{"compound": "clean Si₀.₅Ge₀.₅(100)-p(2×2) with buckled dimers", "system": "I atom (bonded to Si) of intact adsorbed SiH2I2, coverage 0.82 per nm²", "method": "r2SCAN ΔSCF on r2SCAN+rVV10 geometries", "remark": "not checked against measurements; one random arrangement of the alloy; at best metastable, as a reacted form is lower", "initial-state component of the I 3d5/2 binding energy shift with respect to I bound to Si in gaseous SiH₂I₂ [eV]": 0.75}